r²SCAN predicts that a (110) film of AuY₂Mg (around 8 Å in thickness) has a density of states within about 0.2 eV of the Fermi energy of 0.902 states/eV per atom.
GGA-PBEsol gives substitutional lead on the magnesium site (PbMg) (4-fold site) in dimagnesium germanide [P31m, No. 157] (site fraction 1/18) a substitution energy E_sub of 1.36 eV.
HSEsol+SOC predicts that nickel monogermanide(001) [P4/nmm, No. 129] (14.4 Å thin film) has a computed E_gap of 0.00 eV.
r²SCAN+SOC gives a neutral Se vacancy (site 2 of 3) in Mg2Cd4Se3Te3 [Cm] (36-atom cell, from the pure elements) (remark: doubtful: it includes the strain energy of another functional's geometry) a defect formation energy of 3.62 eV.
r²SCAN+D3(BJ)-ATM predicts that a neutral vacancy on the zinc sublattice (VZn) (site 3 of 3) in ZnMgSe₂ [Cm, No. 8] (24 atoms per supercell) has a total spin moment m_s of the cell of 2 μ_B and a largest on-site spin moment of 0.342 μ_B.
r²SCAN gives a neutral vacancy on the oxygen sublattice (VO) in SnSiO₃ [R3̄, No. 148] (relative to the pure elements, supercell of 30 atoms) a defect formation energy of 5.84 eV.
HSE predicts that the (110) surface of Heusler Rh2CuSn [Fm-3m] (4.3 Å film) has a computed E_gap of 0.00 eV.
HSE predicts that ZnAuLaCa(110) [F4̄3m, No. 216] (5.2 Å thin film) (remark: doubtful: it includes the strain energy of another functional's geometry) has an E_surf of 0.75 J/m².